Simulation summary

amorphous-phase Si3N4, reaction Si-N + H2S → Si-SH + H-N of one molecule with one Si-N bond, one typical site with d(Si–N) = 1.81 Å, CN(attacked Si) = 4 N, CN(leaving N) = 3 Si, ∠Si–N–Si = 114° and 125° to this bond, evaluated in the reactant complex by r2SCAN+rVV10 (remark: a learned potential made the glass; other bonds change too) -> leaving-group distance d(Si–N_lg) at the attacked Si 1.84 angstrom, distance between the attacked Si and the S of the molecule 3.47 angstrom, distance between the attacking molecule's sulfur and the transferring hydrogen 1.37 angstrom, N(leaving)–H(transferred) distance 2.81 angstrom
the reaction AlH3(N(CH3)3)* → AlH3* + N(CH3)3* on W(110) by RPBE//rev-vdW-DF2 (remark: the barrier may be too low, as DFT didn't follow the whole path; it probably has a faster way to split) -> E_a from the adsorbed reactant 1.56 eV, transition-state energy referenced to the vapor-phase reactant -1.37 eV
non-crystalline In-Zn oxide of metal composition In:Zn = 1:3, In atom (neighbours O at 2.03, 2.10, 2.13, 2.21 and 2.32 Å; nearest metal Zn at 2.90 Å; 2.37 Å from the defect) at an O vacancy (charge +1; the missing O was bonded to 1 In and 3 Zn; nearest metals Zn at 2.0 Å, Zn at 2.2 Å, In at 2.4 Å, Zn at 2.8 Å and Zn at 3.4 Å) by HSE06 on r2SCAN geometries (remark: a learned potential made the glass; it may ionize in a larger cell; this form is never the stable one in HSE06) -> integrated s spin density within the atom's PAW sphere 0.004 electrons, p-orbital spin population in the atom's PAW sphere 0.004 electrons, d-projected spin population within the atomic PAW sphere 0.003 electrons
a-InGaZnO (In:Ga:Zn = 10:1:1) with one O atom replaced by F, parent site O, CN = 4: Ga (1.86 Å), In (2.18, 2.24, 2.28 Å) by HSE06 (remark: a learned potential made the glass; not checked against measurements; one site in one model; includes a lasting rearrangement of the glass) -> energy change on filling the oxygen vacancy from ½F2 (charge 0 before and +1 after, Fermi level at the conduction band edge, negative if favourable) -4.86 eV, energy change on filling the oxygen vacancy from ½F2 (charge +2 before and +1 after, Fermi level at the conduction band edge, negative if favourable) -4.47 eV
substrate-free Hf0.5Zr0.5O2 film 10 cation layers thick, cut parallel to the (-111) plane of the monoclinic P21/c crystal, bare, with alternating planes of hafnium and zirconium by one-shot HSE06 on r2SCAN+rVV10 orbitals and geometries (remark: not checked against measurements) -> surface formation energy (mean of both faces) 1.1 J/m2, E_rel (reference: bulk monoclinic P21/c) 148.0 meV per cation
a-InGaZnO (In:Ga:Zn = 1:3:6), O atom (bonded to 1 In and 3 Zn; 3.29 Å from the defect) at an O vacancy holding two H (charge +2; as one H on metal and a hydroxyl; the missing O was bonded to 1 In, 1 Ga and 1 Zn; nearest metals Ga at 2.1 Å, Zn at 2.5 Å, In at 2.7 Å, Zn at 3.3 Å and Ga at 3.5 Å) by r2SCAN (remark: not checked against measurements; a learned potential made the glass; without the cell's charged background, about 0.2 eV higher per unit of positive charge; with the core hole its sign may differ) -> ΔE_B(O 1s, initial state) with respect to the pristine-film O average 0.35 eV, O 1s BE shift (initial state only, same atom, defective minus pristine) 0.40 eV
the gas-phase dissociative ionization e⁻ + MoCl2(NCMe) → MoCl2⁺ + MeCN + 2 e⁻, NCMe: acetonitrile by PBE0-D3(BJ)//ωB97X-D3(BJ) (remark: not checked against measurements) -> thermochemical reaction threshold ΔE(0 K) 10.43 eV
surface decomposition of SiHBr2* to SiBr2* + H* on the Si termination of NbSi2(10-12) by rev-vdW-DF2 (remark: this method missed its lab check) -> E_a from the adsorbed reactant 0.25 eV
isolated N⁰–O⁰ atom pair, lowest-energy state found, with respect to the isolated atoms by scalar-relativistic ωB97M-V (remark: not checked against measurements) -> E_int at R = 0.25 Å 866.9 eV, E_int at R = 0.3 Å 601.0 eV, E_int at R = 0.35 Å 428.7 eV, E_int at R = 0.4 Å 303.7 eV, E_int at R = 0.45 Å 212.9 eV, E_int at R = 0.5 Å 147.6 eV
gas-phase dissociative electron attachment e⁻ + SnCl3(OiPr) → SnCl2(OiPr) + Cl⁻ by ωB97M-V//ωB97X-D3(BJ) (remark: not checked against measurements) -> thermochemical reaction threshold ΔE(0 K) 0.03 eV
wurtzite GaN alloyed with La at 4.17% of the cation sites, σ = 0, single SQS configuration, Ga46La2N48 by HSE06 (remark: not checked against measurements) -> ε_⊥(0) relative to c at fixed strain 9.98, static relative permittivity ε_r along c at constant strain 11.12
gaseous GeMe3(vinyl), name: trimethyl(vinyl)germane by ωB97M-V without VV10//ωB97X-D3(BJ) (remark: not checked against measurements) -> electronic contribution to the mean static polarizability 14.1 Å3